Simulation summary

formula; case; functional; density of states N(E) averaged over approximately EF ± 0.4 eV [states/eV per atom]
orthorhombic Cu2GeSe3; Zn dopant on a Cu site, x_Zn = 25%; vdW-DF3-opt2; 0.180
L12 TiPd3; -; LDA (VWN); 0.911